Computed values

intermetallic PtAu5(010) [#65], 17.9 Å film by HSE03 (remark: doubtful: the k-mesh, or the interpolation on it, may be too coarse) → density of states within about 0.2 eV of the Fermi level 0.241 states/eV per atom
Sn2HfSiO6 [R3] by rMS-RPBEl → calculated band gap 2.30 eV
Zn3S2Te [#186] by r2SCAN+D3(BJ)-ATM → calculated widest gap near the Fermi level 0.753 eV, calculated gap between filled and empty levels 0.753 eV
lanthanum cobalt nitride LaCoN3 [#12], (010) facet, 4.0 Å film by HISS → calculated band gap 1.84 eV
zirconium nickel copper silicide ZrNiCuSi2 [#119], (100) facet, 7.4 Å film by HSE06 hybrid DFT → work function 4.42 eV
In3GaPAs3(010) [#8], 4.2 Å film by DFT (PBEsol) → calculated band gap 1.59 eV
iron aluminum germanide FeAlGe [#107], As substitutional on Ge, 1 in 9 by DFT (PBEsol) → density of states within about 0.4 eV of the Fermi level 0.374 states/eV per atom, spin polarisation near the Fermi level 9.14 %, net spin moment of the cell 9.739 μB, largest spin moment on one atom 1.232 μB
intermetallic TaPt6Ga [#123], Mo substitutional on Ta, 1 in 4 by r2SCAN meta-GGA → density of states within about 0.4 eV of the Fermi level 0.401 states/eV per atom, spin polarisation near the Fermi level 18.46 %, net spin moment of the cell 1.499 μB, largest spin moment on one atom 1.129 μB
manganese mercury selenide MnHgSe2 [#166] by r2SCAN meta-GGA → lattice constant a 3.545 Å, lattice constant c 26.76 Å, density 7.072 g/cm³, mean distance to the nearest neighbour 2.749 Å, shortest distance between two atoms 2.484 Å
PtSeTe [C2/m], (010) surface, 8.0 Å film by DFT (PBEsol) → work function 5.02 eV
CsSnSbBr6(11-20) [#149], 3.7 Å film by HSE06 hybrid DFT → electron affinity 3.47 eV
Y4CTe2(110) [#12], 10.9 Å film by vdW-DF-cx → density of states within about 0.2 eV of the Fermi level 0.658 states/eV per atom